Computed values

We ran r2SCAN+rVV10//rev-vdW-DF2 on *H2O → *OH + *H on PF3*-precovered Ru(0001), 2.9 PF3* nm⁻² (1.02 nm² of surface per periodic cell) (remark: the same calculation in rev-vdW-DF2 missed its lab check on clean surfaces' barriers; any barrier to entering the layer is left out) and found that its E_a,app (from the gas-phase reactant) is 0.08 eV.

We ran optB88-vdW//rev-vdW-DF2 on the reaction HCOOH* → HCO* + OH* on Ir(111) precovered with 2.5 Me-amd per nm² (1.61 nm² cell, Me-amd: N,N'-dimethylacetamidinate) (remark: the same calculation in rev-vdW-DF2 missed its lab check on clean surfaces' barriers; any barrier to entering the layer is left out) and found that its E_a,app (from the gas-phase reactant) is -0.49 eV.

When HCOOH(a) → HCOO(a) + H(a) on the Mo(321) surface with a preadsorbed iodine density of 5.4 atoms/nm² (1.11 nm² of surface per periodic cell) is calculated with r2SCAN+rVV10//rev-vdW-DF2 (remark: the same calculation in rev-vdW-DF2 missed its lab check on clean surfaces' barriers; any barrier to entering the layer is left out), the E_a,app (from the gas-phase reactant) is -0.41 eV.